Computed values

We ran r2SCAN+rVV10 on SiHMe3 adsorbed on bare Ge(100), with buckled dimers (p(2×2)) (coverage 0.78 per nm², intact) and found that its d_min(H_ads-Ge_surf) is 1.81 Å, its maximum change in Si–H bond length upon adsorption is 0.070 Å and its maximum change in Si–C bond length upon adsorption is -0.016 Å.